First-principles data

r2SCAN on HSE06 geometries run on θ-Al2O3 in C2/m, Ga on Al's site next to a vacancy of Al, charge -2, spin 1/2, on the Al site with 4 O at a mean 1.77 Å and the Al site with 4 O at a mean 1.77 Å, about C1 symmetry, nucleus: Al with 6 O at 1.85 to 2.02 Å, 1.9 Å from the atom with the most spin (remark: the isotropic part lacks core polarization) finished: isotropic component of the aluminum-27 hyperfine interaction = -24.0 MHz, ²⁷Al anisotropic hyperfine constant b (A∥ = a + 2b) = 1.01 MHz
DD-PBE0 on HSE06 geometries run on AlN, hafnium incorporated on the aluminum sublattice adjacent to a vacant aluminum site, charge +1, spin 3/2, about Cs symmetry, nucleus: Al with 4 N at 1.85 to 1.89 Å, 3.82 Å from the atom with the most spin, mean of 2 alike (remark: the ground state is unsure; the isotropic part lacks core polarization) finished: isotropic component of the aluminum-27 hyperfine interaction = -8.61 MHz, ²⁷Al anisotropic hyperfine constant b (A∥ = a + 2b) = 0.49 MHz